{"compound": "Cu3Se2", "space_group": "R32", "system": "lattice fixed to that of Pd3Se2", "method": "r2SCAN", "remark": "doubtful", "electrical resistivity at 300 K [micro-ohm cm]": 242.7}
{"compound": "CaCuO2", "space_group": "P4/mmm", "system": "biaxial ε_∥ = +1.6%, (110) plane", "method": "r2SCAN", "electrical resistivity at 300 K [micro-ohm cm]": 7.2}
{"compound": "NbPdAl", "space_group": "I4mm", "method": "PBEsol", "electrical resistivity at 300 K [micro-ohm cm]": 12.3}
{"compound": "Zr2Mo3N5", "space_group": "P-6m2", "method": "r2SCAN", "electrical resistivity at 300 K [micro-ohm cm]": 48.4}